Computed values

compound; space group; system; method; remark; result
corundum (aluminium oxide); -; substitutional Zr impurity at the Al site adjacent to a substitutional C impurity at the Al site, charge -1, spin 1/2, about C1 symmetry, nucleus: O with 1 C at 1.28 Å and 3 Al at 1.90 to 2.23 Å, 1.28 Å from the atom with the most spin; PBEsol on HSE06 geometries; this charge is never the stable one; "isotropic ¹⁷O hyperfine coupling a -2.15 MHz; axial ¹⁷O hyperfine coupling b (A∥ = a + 2b) -14.8 MHz; net spin on the atom (in its Voronoi cell) 0.081 electrons"
polar orthorhombic hafnium dioxide; Pca21; substitutional Si impurity at the Hf site adjacent to a substitutional Mg impurity at the Hf site, charge -3, spin 1/2, about C1 symmetry, nucleus: O with 1 Si at 1.68 Å and 2 Hf at 2.17 to 2.21 Å, 1.68 Å from the atom with the most spin; HSE06; the electron may be partly the host's own; "isotropic ¹⁷O hyperfine coupling a -69.6 MHz; axial ¹⁷O hyperfine coupling b (A∥ = a + 2b) -10.9 MHz; net spin on the atom (in its Voronoi cell) 0.067 electrons; net s spin on the atom (in its PAW sphere) 0.008 electrons; net p spin on the atom (in its PAW sphere) 0.048 electrons"
HfZrO4 (hafnium zirconate); Pc; substitutional Sc impurity at the Hf site adjacent to a substitutional C impurity at the O site, polar orthorhombic phase, Hf and Zr in alternate (001) planes, charge 0, spin 1/2, on the O site with 2 Hf and 1 Zr at a mean 2.11 Å, about C1 symmetry, nucleus: O with 2 Hf at 2.13 to 2.18 Å and 2 Zr at 2.16 to 2.28 Å, 4.39 Å from the atom with the most spin; r2SCAN on HSE06 geometries; "this charge is never the stable one; in a test radical the isotropic part was over 25% off the all-electron value"; "isotropic ¹⁷O hyperfine coupling a -10.2 MHz; axial ¹⁷O hyperfine coupling b (A∥ = a + 2b) -3.42 MHz"
hafnon (hafnium orthosilicate); -; substitutional Ti impurity at the Hf site adjacent to Si on the Hf site, charge +1, spin 1/2, about C1 symmetry, nucleus: O with 1 Si at 1.56 Å and 1 Hf at 2.01 Å, 2.63 Å from the atom with the most spin; PBEsol on HSE06 geometries; -; "isotropic ¹⁷O hyperfine coupling a -5.23 MHz; axial ¹⁷O hyperfine coupling b (A∥ = a + 2b) -15.9 MHz; quadrupole coupling eQVzz/h of ¹⁷O -2.57 MHz; net spin on the atom (in its Voronoi cell) 0.101 electrons"
alpha-quartz SiO2; P3221; Al on Si's site next to Sn on Si's site, charge +1, spin 1, about C1 symmetry, nucleus: O with 2 Si at 1.59 to 1.64 Å, 4.72 Å from the atom with the most spin; PBEsol on HSE06 geometries; HSE06, which gave the structure, may spread the hole too far; "isotropic ¹⁷O hyperfine coupling a -3.81 MHz; axial ¹⁷O hyperfine coupling b (A∥ = a + 2b) -7.61 MHz; quadrupole coupling eQVzz/h of ¹⁷O -4.27 MHz; net spin on the atom (in its Voronoi cell) 0.093 electrons"
monoclinic zirconium oxide; P21/c; substitutional Sr impurity at the Zr site adjacent to a substitutional Si impurity at the Zr site, charge -1, spin 1/2, about C1 symmetry, nucleus: O with 3 Zr at 2.03 to 2.14 Å, 2.68 Å from the atom with the most spin; r2SCAN on HSE06 geometries; "this charge is never the stable one; in a test radical the isotropic part was over 25% off the all-electron value"; "isotropic ¹⁷O hyperfine coupling a -9.11 MHz; axial ¹⁷O hyperfine coupling b (A∥ = a + 2b) -6.58 MHz"
hexagonal La2O3; P-3m1; Co on La's site, charge 0, spin 2, about Cs symmetry, nucleus: O with 1 Co at 1.83 Å and 3 La at 2.54 to 2.61 Å, 1.83 Å from the atom with the most spin, mean of 2 alike; PBEsol on HSE06 geometries; -; "isotropic ¹⁷O hyperfine coupling a -9.07 MHz; axial ¹⁷O hyperfine coupling b (A∥ = a + 2b) -1.45 MHz; quadrupole coupling eQVzz/h of ¹⁷O -1.82 MHz; net spin on the atom (in its Voronoi cell) 0.319 electrons"
β-gallia; C2/m; substitutional Cl impurity at the O site adjacent to a substitutional Ca impurity at the Ga site, charge +2, spin 1, on the Ga site with 4 O at a mean 1.84 Å and the O site with 3 Ga at a mean 1.91 Å, about C1 symmetry, nucleus: O with 2 Ga at 1.85 to 1.90 Å and 1 Ca at 2.15 Å, 3.83 Å from the atom with the most spin; DD-PBE0 on HSE06 geometries; -; "isotropic ¹⁷O hyperfine coupling a -41.9 MHz; axial ¹⁷O hyperfine coupling b (A∥ = a + 2b) -35.6 MHz; quadrupole coupling eQVzz/h of ¹⁷O 7.95 MHz; net spin on the atom (in its Voronoi cell) 0.436 electrons"
ZnO (zinc(II) oxide); -; Li interstitial adjacent to a substitutional Cu impurity at the Zn site, charge +1, spin 1/2, about C1 symmetry, nucleus: O with 1 Cu at 1.96 Å and 3 Zn at 2.00 to 2.02 Å, 1.96 Å from the atom with the most spin; r2SCAN on HSE06 geometries; in a test radical the isotropic part was over 25% off the all-electron value; "isotropic ¹⁷O hyperfine coupling a -38.2 MHz; axial ¹⁷O hyperfine coupling b (A∥ = a + 2b) -17.4 MHz"
rutile germanium oxide; -; Ge monovacancy adjacent to a substitutional Si impurity at the Ge site, charge -3, spin 1/2, about C1 symmetry, nucleus: O with 1 Si at 1.80 Å and 1 Ge at 1.93 Å, with the most spin; DD-PBE0 on HSE06 geometries; -; "isotropic ¹⁷O hyperfine coupling a -57.9 MHz; axial ¹⁷O hyperfine coupling b (A∥ = a + 2b) -130 MHz; net spin on the atom (in its Voronoi cell) 0.848 electrons"
zircon-type ZrSiO4; -; O monovacancy adjacent to a substitutional La impurity at the Zr site, charge -2, spin 1/2, about Cs symmetry, nucleus: O with 1 Si at 1.60 Å, 1 Zr at 2.15 Å and 1 La at 2.39 Å, 2.15 Å from the atom with the most spin; DD-PBE0 on HSE06 geometries; -; "isotropic ¹⁷O hyperfine coupling a 6.60 MHz; axial ¹⁷O hyperfine coupling b (A∥ = a + 2b) -1.75 MHz; quadrupole coupling eQVzz/h of ¹⁷O -3.55 MHz; net spin on the atom (in its Voronoi cell) 0.047 electrons"
anatase (titania); -; substitutional N impurity at the O site adjacent to a substitutional F impurity at the O site, charge +1, spin 1/2, about Cs symmetry, nucleus: O with 3 Ti at 1.81 to 2.06 Å, 2.55 Å from the atom with the most spin; PBEsol on HSE06 geometries; this charge is never the stable one; "isotropic ¹⁷O hyperfine coupling a -0.71 MHz; axial ¹⁷O hyperfine coupling b (A∥ = a + 2b) -2.07 MHz; quadrupole coupling eQVzz/h of ¹⁷O 0.51 MHz; net spin on the atom (in its Voronoi cell) 0.014 electrons"